According to r2SCAN ΔSCF on r2SCAN+rVV10 geometries, a surface Hf atom (bonded to 6 O, and to O of the adsorbate; 3.2 Å below the adsorbate-free surface's top heavy atom) beside intact adsorbed HCOOH on amorphous HfO2 with 6.7 OH per nm² (coverage 0.84 per nm²) (remark: its lab check passed, but had no case like this; one small patch, and a learned potential made the glass; its calibration, in a metal, may not carry over; at best metastable, as a reacted form is lower; less sure for a transition metal in a compound) has a Hf 4f7/2 BE (vs. E_vac of the adsorbate-free surface, one-point calibration to experiment) of 20.93 eV.
According to RPBE//rev-vdW-DF2, the reaction MoH(Cp)* → MoH* + (Cp)* on Mo(111) (remark: this method puts whole depositions too far uphill) has a reaction energy for separately adsorbed reactants and products of 0.43 eV.
At the RPBE//rev-vdW-DF2 level, the reaction CH3N* → CH3* + N* on Ru(10-11) (remark: not checked against measurements) shows a reaction energy for separately adsorbed reactants and products of 0.04 eV.
At the PBEsol ΔSCF on r2SCAN+rVV10 geometries level, a C atom (in C2H7HfO3; bonded to 3 H and O; one of 2 alike) of the adsorbed product of the step O-Hf(OMe)3* + H2O → O-Hf(OH)(OMe)2* + MeOH (earlier: Hf(OMe)4 monomer binds at O-H and loses OMe as MeOH) on α-cristobalite SiO2(101) slab with single (Q3) silanols at a coverage of 4.9 nm⁻² (surface coverage 0.61 nm⁻²) (remark: its lab check passed, but had no case like this; the product may have lower forms) shows a C 1s BE (vs. E_vac of the adsorbate-free surface, one-point calibration to experiment) of 291.83 eV.
According to r2SCAN+rVV10//rev-vdW-DF2, the reaction TiCpCl3(g) + 2 SiCl4(g) + 8 H2(g) → TiSi2(s) + 5/2 C2H4(g) + 11 HCl(g) (remark: this method missed its lab check, putting depositions too far uphill) has a reaction energy without zero-point or thermal corrections of 9.58 eV, a ΔG_rxn (200 °C, each gas at 1 bar) of 7.55 eV, a ΔG_rxn (300 °C, each gas at 1 bar) of 7.06 eV and a ΔG_rxn (400 °C, each gas at 1 bar) of 6.59 eV.
At the CCSD(T)//ωB97X-D3(BJ) level, the gas-phase dissociative ionization e⁻ + TiCp → Ti⁺ + Cp + 2 e⁻ (remark: not checked against measurements; a ground state's spin is unsure) shows a thermodynamic threshold (T = 0 K) of 10.68 eV.
At the HSE06//r2SCAN+rVV10 level, a single Mn adatom on bare AlN(10-10) (remark: the same calculation in r2SCAN+rVV10 missed its lab check on barriers) shows a lowest hopping diffusion barrier of 0.391 eV and a hopping diffusion barrier along the second easiest direction of 1.200 eV.
According to LAK on r2SCAN geometries, a Ga atom (bonded to 5 O at 1.83 to 2.10 Å) in amorphous InGaZnO4 quenched at 3 K/ps (sample 7, generated by quenching, no defect introduced) (remark: such values missed their lab check; a learned potential made the glass) has a gallium-71 quadrupolar coupling C_Q of -7.3 MHz.
According to scalar-relativistic MP2, a single gas-phase pair of neutral Sr and Ru atoms (head-on impact, CM-frame energies, lowest electronic state obtained) (remark: not checked against measurements) has a closest-approach distance at 30 eV of 1.361 angstrom, a closest-approach distance at 100 eV of 1.125 angstrom, a closest-approach distance at 300 eV of 0.904 angstrom, a closest-approach distance at 1000 eV of 0.660 angstrom and a closest-approach distance at 3000 eV of 0.4695 angstrom.
According to optB88-vdW//rev-vdW-DF2, HCOO overlayer on Pt(111) (1.29 nm² surface supercell) (remark: at best metastable in rev-vdW-DF2; a forced packing, past saturation) has an E_f/adsorbate (mean) at 10.9 per nm², gas references H2O, CH4 and H2 of 2.52 eV.
At the transition-state theory on optB88-vdW//r2SCAN+rVV10 level, the reaction MoO2Cl2 → MoOCl2* + O* on clean CoSi2(111) surface with Si-Co-Si trilayer termination (supercell area 1.10 nm², p_gas = 10 Pa) (remark: r2SCAN+rVV10 missed its lab check on sticking probabilities; a higher saddle may lie on the way; other bonds change too; the adsorbed molecule has a nearly broken bond; the product can fall back, so it assumes a further step that takes 1 s; with estimated vibrations) shows a log10 of the site-normalised net rate (s⁻¹) at 150 °C, parallel reactions not considered of -6.5, a log10 of the site-normalised net rate (s⁻¹) at 250 °C, parallel reactions not considered of -5.3, a log10 of the site-normalised net rate (s⁻¹) at 350 °C, parallel reactions not considered of -4.5 and a log10 of the site-normalised net rate (s⁻¹) at 450 °C, parallel reactions not considered of -3.9.
According to PBEsol on r2SCAN geometries, Hf_Sc in intermetallic Al3Sc (Pm-3m, no. 221) (Δμi ≤ 0 and vacancy E_f ≥ 0 as the only bounds on the rich limits, no limits from other compounds) (remark: not checked against measurements) has a Hf impurity formation energy in the Al-rich limit, referenced to bulk Hf of -1.65 eV and a Hf impurity formation energy in the Sc-rich limit, referenced to bulk Hf of 0.25 eV.